Calculated properties

| Formula | Space group | Case | Theory | Longest distance from Mo to its first shell of neighbours [Å] | Mean transverse strain [%] |
|---|---|---|---|---|---|
| MoO6W | #74 | +0.5% [010] uniaxial strain | r²SCAN | 1.905 | -0.118 |